Simulation summary

ScInSeS (R3m) by r2SCAN shifted to the HSE06 gap => calculated excess of the optical onset over the energy gap 1.64 eV, threshold energy for direct absorption of 10 per micrometer 2.60 eV, direct optical absorption coefficient α at λ = 589 nm 0.00 per μm, ideal solar cell efficiency for a 0.5 μm thick absorber with direct absorption only 3.4 %
Ag2PbGeS4 (Ama2, No. 40) by r2SCAN shifted to the HSE06 gap with spin–orbit coupling => calculated excess of the optical onset over the energy gap 0.11 eV, threshold energy for direct absorption of 10 per micrometer 2.71 eV, direct optical absorption coefficient α at λ = 589 nm 2.4 per μm, ideal solar cell efficiency for a 0.5 μm thick absorber with direct absorption only 21.7 %
TlAg2AuF8 (P-1, No. 2) by r2SCAN shifted to the HSE06 gap => calculated excess of the optical onset over the energy gap 0.21 eV, threshold energy for direct absorption of 10 per micrometer 2.81 eV, direct optical absorption coefficient α at λ = 589 nm 0.00 per μm, ideal solar cell efficiency for a 0.5 μm thick absorber with direct absorption only 11.1 %
GaUI6 (C2/m, No. 12) by r2SCAN+rVV10 shifted to the HSE06 gap => calculated excess of the optical onset over the energy gap 0.08 eV, threshold energy for direct absorption of 10 per micrometer 0.45 eV, direct optical absorption coefficient α at λ = 589 nm 11 per μm, ideal solar cell efficiency for a 0.5 μm thick absorber with direct absorption only 0.1 %
ordered Rb1.5Na0.5Se (Ibam, No. 72) by r2SCAN+rVV10 shifted to the HSE06 gap => calculated excess of the optical onset over the energy gap 0.16 eV, threshold energy for direct absorption of 10 per micrometer 3.71 eV, direct optical absorption coefficient α at λ = 589 nm 0.00 per μm, ideal solar cell efficiency for a 0.5 μm thick absorber with direct absorption only 5.5 %
Cs2Pm2PuS6 (C2/m, No. 12) by r2SCAN+rVV10 shifted to the HSE06 gap (remark: 4f levels left out) => calculated excess of the optical onset over the energy gap 0.34 eV, threshold energy for direct absorption of 10 per micrometer 3.13 eV, direct optical absorption coefficient α at λ = 589 nm 0.00 per μm, ideal solar cell efficiency for a 0.5 μm thick absorber with direct absorption only 12.4 %
Fr4CdAs2 (R-3m, No. 166) by r2SCAN+rVV10 shifted to the HSE06 gap => calculated excess of the optical onset over the energy gap 0.99 eV, threshold energy for direct absorption of 10 per micrometer 2.29 eV, direct optical absorption coefficient α at λ = 589 nm 7.7 per μm, ideal solar cell efficiency for a 0.5 μm thick absorber with direct absorption only 9.2 %
La3GaOS5 (Pnma, No. 62) by r2SCAN shifted to the HSE06 gap => calculated excess of the optical onset over the energy gap 0.63 eV, threshold energy for direct absorption of 10 per micrometer 3.76 eV, direct optical absorption coefficient α at λ = 589 nm 0.00 per μm, ideal solar cell efficiency for a 0.5 μm thick absorber with direct absorption only 10.1 %
NaTl2SbO6 (R3, No. 146) by r2SCAN shifted to the HSE06 gap => calculated excess of the optical onset over the energy gap 0.64 eV, threshold energy for direct absorption of 10 per micrometer 2.96 eV, direct optical absorption coefficient α at λ = 589 nm 0.34 per μm, ideal solar cell efficiency for a 0.5 μm thick absorber with direct absorption only 13.9 %
AcInPuO6 (P-31c, No. 163) by r2SCAN shifted to the HSE06 gap => calculated excess of the optical onset over the energy gap 0.02 eV, threshold energy for direct absorption of 10 per micrometer 3.61 eV, direct optical absorption coefficient α at λ = 589 nm 0.00 per μm, ideal solar cell efficiency for a 0.5 μm thick absorber with direct absorption only 6.8 %
Na2PdIBr6 (P1, No. 1) by r2SCAN+rVV10 shifted to the HSE06 gap => calculated excess of the optical onset over the energy gap 0.19 eV, threshold energy for direct absorption of 10 per micrometer 1.87 eV, direct optical absorption coefficient α at λ = 589 nm 17 per μm, ideal solar cell efficiency for a 0.5 μm thick absorber with direct absorption only 25.7 %
In2GaPuI6 (R3, No. 146) by r2SCAN+rVV10 shifted to the HSE06 gap => calculated excess of the optical onset over the energy gap 0.16 eV, threshold energy for direct absorption of 10 per micrometer 3.93 eV, direct optical absorption coefficient α at λ = 589 nm 0.92 per μm, ideal solar cell efficiency for a 0.5 μm thick absorber with direct absorption only 17.1 %